First-principles data

formula & system & method & remark & result \\
\hline
thermal ALD of Mo on Mo(321) using Mo(C$_{6}$H$_{6}$)$_{2}$ and HCOOH & doses: 10 Pa for 2 s then 100 Pa for 10 s, with 5 s purges & a mean-field microkinetic model on RPBE//rev-vdW-DF2 (worse than guessing on published processes) & this model missed its lab check; every site acts as a step edge in the model; the precursor already loosens a ligand as it lands; the model has no sink for the precursor's carbon, so any that stays limits growth; saturation is unsure, as dense layers rebuild the surface; no growth of Mo, with solid C favoured; that may be false, as this functional puts deposition too far uphill & net Mo growth per cycle at 300 °C 0.00 atoms/nm²; net Mo growth per cycle at 400 °C 0.00 atoms/nm² \\
thermal AB-cycle ALD of MoSi$_{2}$ (A = MoF$_{5}$, B = SiH$_{3}$CH$_{3}$) on Si-terminated tetragonal MoSi$_{2}$(112) & doses: 10 Pa for 2 s then 100 Pa for 10 s, with 5 s purges & a mean-field microkinetic model on RPBE//rev-vdW-DF2 (worse than guessing on published processes) & this model missed its lab check; growth from the precursor alone may be false; saturation is unsure, as dense layers rebuild the surface; etching; that may be false, as this functional puts deposition too far uphill; etching may be this functional's error & net Mo growth per cycle at 400 °C -0.27 atoms/nm²; net Si growth per cycle at 400 °C -0.55 atoms/nm² \\
Mo$_{3}$Si film grown by thermal ALD from sequential MoCl$_{5}$ and SiH$_{4}$ exposures, in that order, on Si-terminated Mo$_{3}$Si(110) & doses: 10 Pa for 2 s then 100 Pa for 10 s, with 5 s purges & a mean-field microkinetic model on rev-vdW-DF2 (worse than guessing on published processes) & this model missed its lab check; some by-products' volatility is assumed; no growth of Mo3Si; that may be false, as this functional puts deposition too far uphill; the amount may depend on the film's assumed reach & net Mo growth per cycle at 100 °C 0.00 atoms/nm²; net Si growth per cycle at 100 °C 0.00 atoms/nm²; net Mo growth per cycle at 200 °C 0.11 atoms/nm²; net Si growth per cycle at 200 °C 0.23 atoms/nm² \\